DFT-LDA predicts that ordered CuInTe₀.₇₅Se₀.₂₅S in P1 (remark: doubtful: it includes the strain energy of another functional's geometry) has a mixing enthalpy with respect to P1 CuInSeS and P1 CuInTeS of 4.362 meV per atom.
PET-OMAD-S (machine-learned potential) gives the barium mercury phosphide Ba₃Hg₂P₄ in C2/m a Debye temperature derived from elastic moduli of 222.2 K.